formula; space group; functional; formation energy from the elements [eV/atom]
trigonal Ta4Nb5; P-3m1, No. 164; SevenNet-0 (machine-learned potential); -0.02